First-principles data

| Formula | Space group | Case | Theory | Remark | Result |
|---|---|---|---|---|---|
| Sc3NiZn2 | P4/mmm | - | SCAN | - | near-Fermi-level density of states (DOS, window half-width ≈ 0.2 eV) 0.662 states/eV per atom |
| SrRu2GeAs | I4mm | - | vdW-DF3-opt1 | - | near-Fermi-level density of states (DOS, window half-width ≈ 0.2 eV) 0.517 states/eV per atom |
| Zr3Mg2 | R-3m | - | LDA | - | near-Fermi-level density of states (DOS, window half-width ≈ 0.2 eV) 1.387 states/eV per atom |
| Al4AsSe3 | I4/mmm | at the lattice parameters of Al4AsS3 | LDA | - | near-Fermi-level density of states (DOS, window half-width ≈ 0.2 eV) 0.285 states/eV per atom |
| Sn2TiTe6 | R-3 | - | r²SCAN+rVV10 | - | near-Fermi-level density of states (DOS, window half-width ≈ 0.2 eV) 0.678 states/eV per atom |
| MoRu4Al3 | P4/mmm | - | r²SCAN | - | near-Fermi-level density of states (DOS, window half-width ≈ 0.2 eV) 0.340 states/eV per atom |
| RuPtP | F-43m | - | LDA | - | near-Fermi-level density of states (DOS, window half-width ≈ 0.2 eV) 0.331 states/eV per atom; mean Fermi velocity ⟨v_F⟩ 8.713 10⁵ m/s; G_Hill 101.0 GPa; E_Hill 270.0 GPa; c11 544.8 GPa; c12 139.9 GPa |
| Sc2TiSiC | P4/mmm | on the lattice of Sc2TiGaC | r²SCAN | - | near-Fermi-level density of states (DOS, window half-width ≈ 0.2 eV) 0.655 states/eV per atom |
| V5RuSi2 | P-4m2 | - | HSE06 | - | near-Fermi-level density of states (DOS, window half-width ≈ 0.2 eV) 0.356 states/eV per atom |
| Ti2PdAl3 | R-3m | - | PBEsol+SOC | - | near-Fermi-level density of states (DOS, window half-width ≈ 0.2 eV) 0.888 states/eV per atom; maximum local spin moment 0.555 Bohr magnetons; largest single-atom μ_orb (magnitude) 0.004 Bohr magnetons |
| inverse Heusler Fe2CoSi | - | +1.5% biaxial (001) strain at constant perpendicular cell length | r²SCAN | - | near-Fermi-level density of states (DOS, window half-width ≈ 0.2 eV) 0.581 states/eV per atom; mean Fermi velocity ⟨v_F⟩ 3.866 10⁵ m/s; near-E_F spin polarization -25.28 %; maximum local spin moment 2.847 Bohr magnetons; strain energy E_s 5.860 meV/atom; average in-plane stress (tensile positive) 5.775 GPa |
| Co3Si | Pm-3m | +1.5% biaxial (111) strain at constant perpendicular cell length | HSE06 | - | near-Fermi-level density of states (DOS, window half-width ≈ 0.2 eV) 0.276 states/eV per atom; near-E_F spin polarization -4.59 %; maximum local spin moment 1.777 Bohr magnetons; strain energy E_s 6.818 meV/atom; average in-plane stress (tensile positive) 5.996 GPa |
| Pt3CuAl2 | P4/mmm | at the lattice parameters of Rh3CuAl2 | HSE06 | - | near-Fermi-level density of states (DOS, window half-width ≈ 0.2 eV) 0.257 states/eV per atom |
| TiIrRhAl | I-4m2 | - | HSE12 | - | near-Fermi-level density of states (DOS, window half-width ≈ 0.2 eV) 0.182 states/eV per atom; mean Fermi velocity ⟨v_F⟩ 8.904 10⁵ m/s |
| NiAgIn4 | P4/mmm | - | r²SCAN-L | - | near-Fermi-level density of states (DOS, window half-width ≈ 0.2 eV) 0.400 states/eV per atom |
| AuAg4 | I4/m | at 2.5 GPa | PBEsol | - | near-Fermi-level density of states (DOS, window half-width ≈ 0.2 eV) 0.259 states/eV per atom |
| MnP-type tungsten monophosphide | Pnma | - | LDA | - | near-Fermi-level density of states (DOS, window half-width ≈ 0.2 eV) 0.421 states/eV per atom |
| TiZrSSe3 | P3m1 | at the lattice parameters of TiMoSSe3 | LDA | - | near-Fermi-level density of states (DOS, window half-width ≈ 0.2 eV) 0.443 states/eV per atom |
| TiPSe | Immm | - | WC | - | near-Fermi-level density of states (DOS, window half-width ≈ 0.2 eV) 0.170 states/eV per atom |
| ZrGa2-type TiAl2 | - | - | HSE12s | - | near-Fermi-level density of states (DOS, window half-width ≈ 0.2 eV) 0.300 states/eV per atom |
| LaZrPd2Sb2 | P-3m1 | - | PBEsol | doubtful: the average over energy may be far from the value at the Fermi level itself, and can even change the other way | near-Fermi-level density of states (DOS, window half-width ≈ 0.2 eV) 0.546 states/eV per atom |
| Zr2SSeTe2 | P3m1 | biaxial ε_∥ = -3%, (0001) plane | rVV10 | - | near-Fermi-level density of states (DOS, window half-width ≈ 0.2 eV) 0.291 states/eV per atom; strain energy E_s 15.58 meV/atom; average in-plane stress (tensile positive) -2.998 GPa |
| ErHAt2 | P63/mmc | - | rVV10 | - | near-Fermi-level density of states (DOS, window half-width ≈ 0.2 eV) 1.150 states/eV per atom; near-E_F spin polarization -82.20 %; maximum local spin moment 2.703 Bohr magnetons |
| TaBS | R-3m | - | BEEF-vdW | - | near-Fermi-level density of states (DOS, window half-width ≈ 0.2 eV) 0.172 states/eV per atom |
| Cd2SnSiAs4 | I-42m | - | LDA | - | near-Fermi-level density of states (DOS, window half-width ≈ 0.2 eV) 0.098 states/eV per atom |
| Hf2Ti3Ir | R-3m | - | HSE06 | - | near-Fermi-level density of states (DOS, window half-width ≈ 0.2 eV) 0.986 states/eV per atom; G_Hill 57.95 GPa; E_Hill 154.0 GPa; c11 234.0 GPa; c12 101.9 GPa; c13 109.9 GPa |
| Ti4Ag3Hg | I4/mmm | - | LDA | - | near-Fermi-level density of states (DOS, window half-width ≈ 0.2 eV) 1.240 states/eV per atom |
| W2GaC | R3m | biaxial ε_∥ = +2.4%, (0001) plane | vdW-DF-cx | - | near-Fermi-level density of states (DOS, window half-width ≈ 0.2 eV) 0.576 states/eV per atom; mean Fermi velocity ⟨v_F⟩ 4.972 10⁵ m/s |
| Sn3Si7 | I-4m2 | +3% [110] uniaxial strain | AM05+SOC | doubtful: the average over energy may be far from the value at the Fermi level itself, and can even change the other way | near-Fermi-level density of states (DOS, window half-width ≈ 0.2 eV) 0.139 states/eV per atom |
| TaNb2Mo3 | P4/mmm | at the lattice parameters of TaW2Mo3 | HSE06 | - | near-Fermi-level density of states (DOS, window half-width ≈ 0.2 eV) 0.545 states/eV per atom |
| Ta2CuPdAl2 | C2/m | - | r²SCAN+rVV10 | - | near-Fermi-level density of states (DOS, window half-width ≈ 0.2 eV) 0.628 states/eV per atom |
| CaAuLi | Imm2 | - | rVV10 | - | near-Fermi-level density of states (DOS, window half-width ≈ 0.2 eV) 0.478 states/eV per atom |